| Formula | Symmetry | Case | Theory | Remark | Result | experiment |
|---|---|---|---|---|---|---|
| OsHBr2Cl4 | C2/m | - | rev-vdW-DF2 | - | largest local magnetic moment (spin contribution) 1.835 μB | - |
| Cr2ZrTi2CP4 | Imm2 | - | DFT-HSE06 | - | largest local magnetic moment (spin contribution) 3.214 μB | - |
| CrGaB2O6 | R-3 | spins parallel | AM05 | - | largest local magnetic moment (spin contribution) 2.402 μB | - |
| tetragonal BiFeO3 | - | +2.4% uniaxial strain along [110] | DFT-r2SCAN | - | largest local magnetic moment (spin contribution) 3.939 μB | unstrained BiFeO3 (perovskite, R3c): ordered moment = 3.7 μB (for Fe, neutron diffraction) |
| Cs2FeBrF6 | I4/mmm | -2.4% uniaxial strain along [110] | DFT-PBEsol | - | largest local magnetic moment (spin contribution) 4.045 μB; E(ε) − E(0) 2.084 meV per atom; applied uniaxial stress (σ > 0 for tension) -1.141 GPa | - |
| ordered CrSeCl0.5I0.5 | Pmm2 | +1% biaxial strain in the (001) plane | HSE12s | - | largest local magnetic moment (spin contribution) 3.204 μB | - |
| ordered FeW0.5Mo0.5S4 | Imm2 | - | HSE06+D3(BJ) | - | largest local magnetic moment (spin contribution) 2.501 μB | - |
| SrCo2NiF8 | P2/m | - | SOGGA | not the ground state | largest local magnetic moment (spin contribution) 2.712 μB | - |
| HgMn2Zn2STe4 | P1 | - | LAK | - | largest local magnetic moment (spin contribution) 4.418 μB | - |
| Rb2MoOCl5 | I4mm | +1% biaxial strain in the (110) plane | DFT-HSE06 | - | largest local magnetic moment (spin contribution) 0.388 μB | - |
| FeIn2SnO6 | R-3 | spins alternating (10-10) planes | HISS | - | largest local magnetic moment (spin contribution) 3.563 μB | - |
| KVWO6 | Ima2 | - | DFT-r2SCAN | - | largest local magnetic moment (spin contribution) 0.000 μB | - |
| Cs2TlCrF6 | Fm-3m | - | PBEsol+SOC | - | largest local magnetic moment (spin contribution) 2.795 μB; largest magnitude of the atomic orbital moment μL 0.043 μB | - |
| Sr2UMnO6 | Fm-3m | - | DFT-HSE06 | - | largest local magnetic moment (spin contribution) 1.953 μB | - |
| Cu2Zn2F7 | C2/m | on the lattice of Ag2Zn2F7 | DFT-HSE06 | - | largest local magnetic moment (spin contribution) 0.468 μB | - |
| Cs2MnF2Cl4 | I4/mmm | - | DFT-PBEsol | - | largest local magnetic moment (spin contribution) 2.787 μB; MAE per atom (> 0 for easy axis) -0.010 meV per atom; magneto-crystalline anisotropy energy (MAE) per volume (positive values favour an easy axis) -0.061 MJ/m³; orbital moment of the most magnetic element 0.002 μB | - |
| Ca3Fe2CuO8 | Pmmm | - | DFT-HSE06 | - | largest local magnetic moment (spin contribution) 3.715 μB | - |
| H4CuO2Cl2 | Pmna | at 7.5 GPa | PBEsol0 | - | largest local magnetic moment (spin contribution) 0.726 μB | - |
| Eu2AgGa7 | P-4m2 | - | PBE+U | - | largest local magnetic moment (spin contribution) 6.730 μB | - |
| ZrCrSb | Pnma | +1.6% uniaxial strain along [010] | DFT-HSE06 | - | largest local magnetic moment (spin contribution) 3.672 μB | - |
| CoC4N2H4I2 | Cmmm | - | DFT-HSE06 | - | largest local magnetic moment (spin contribution) 0.897 μB | - |
| MnPdP | Pmmn | spins parallel | LDA+SOC | - | largest local magnetic moment (spin contribution) 1.682 μB; largest magnitude of the atomic orbital moment μL 0.009 μB | - |
| LiLu2RuO6 | C2/m | on the lattice of LiLa2RuO6 | DFT-r2SCAN | - | largest local magnetic moment (spin contribution) 2.075 μB | - |
| MgMnSe2 | P-4m2 | +2% biaxial strain in the (001) plane | PBEsol+SOC | - | largest local magnetic moment (spin contribution) 4.281 μB; largest magnitude of the atomic orbital moment μL 0.013 μB | - |